Simulation summary

SCAN+rVV10 gives a neutral O vacancy (site 1 of 2) in Tl2Cr2PbO8 (R-3m) (26-atom cell, from the pure elements) (remark: doubtful: it includes the strain energy of another functional's geometry) a formation enthalpy of 3.77 eV.

r2SCAN+D3(BJ)-ATM gives a neutral O vacancy (site 3 of 5) in MgV4O10 (P-1) (30-atom cell, from the pure elements) (remark: doubtful: it includes the strain energy of another functional's geometry) a formation enthalpy of 4.83 eV.

HSE06 predicts that the (110) surface of Mg3ZnAl (C2/m, No. 12) (film 12.5 angstroms in thickness) has a DOS near EF (about ±0.2 eV) of 0.370 states/eV per atom.

rev-vdW-DF2 predicts that the (001) surface of Nb6Mo5Ru (Immm) (13.5 Å film) has a DOS near EF (about ±0.2 eV) of 0.750 states/eV per atom.

r2SCAN predicts that a slab model of the (100) surface of BaPd2Sb2 (roughly 7 angstroms thick) has a DOS near EF (about ±0.2 eV) of 0.642 states/eV per atom.

PBEsol predicts that LiSr4TaNb2O12 (I4/mmm, No. 139) (remark: doubtful: the cell and its end members may not have kept one structure) has an alloy formation enthalpy from the Im-3m parent compounds LiSr4Ta3O12 and LiSr4Nb3O12 of -0.270 meV atom⁻¹.

r2SCAN+rVV10 predicts that an O-on-N substitution in VNCl4 (P-1, No. 2) (site fraction 1/6) has a theoretical maximum bandgap in the neighbourhood of the Fermi energy of 0.929 eV and a theoretical gap between the highest occupied and lowest unoccupied levels of 0.929 eV.

HSE06 predicts that the (100) surface of Mg3WRh4 (I4/mmm) (6.5 Å film) has a work function φ of 4.38 eV.

PBEsol+DMFT gives Ta2Mn7FeCd2 (Pm, No. 6) a largest long-lived d-shell local moment in the paramagnetic state of 0.971 μ_B, a maximum instantaneous local moment of a d shell of 2.218 μ_B and a ratio of the quasiparticle effective mass to the band mass of 2.078.

LDA predicts that Sc2Se3 (P2_1/m, No. 11) (remark: doubtful: it includes the strain energy of another functional's geometry) has an E_form of -1.68 eV atom⁻¹.

PBEsol gives Pt3AgAu (Cm) a volume per atom of 15.6 Å3/atom.

HSE06 gives the (100) surface of YMnGe (P4/nmm, No. 129) (film 11.8 angstroms in thickness) a DOS near EF (about ±0.2 eV) of 0.382 states/eV per atom, a spin polarisation near the Fermi level of -39.29 % and a highest spin moment of any atom of 3.930 μ_B.

PBEsol gives the (001) surface of SrAuSn2 (Cmcm, No. 63) (film 4.6 angstroms in thickness) a work function φ of 3.92 eV.

v2-sregTM predicts that a neutral Sc-site vacancy (14-fold site) in Mg5Sc3 (Cmmm, No. 65) (32-atom host supercell) has a DOS near EF (about ±0.4 eV) of 0.881 states/eV per atom.

TM gives an Au-on-Nb substitution (11-fold site) in Nb5Si3 (Fmmm, No. 69) (site fraction 1/20) (remark: doubtful: it includes the strain energy of another functional's geometry) a substitution energy E_sub of 2.37 eV.

HSE06 predicts that a neutral Pd vacancy (site 1 of 5) in ZrPd14Sn (P4/mmm) (32-atom cell, from the pure elements) (remark: doubtful: it includes the strain energy of another functional's geometry) has a formation enthalpy of 1.73 eV.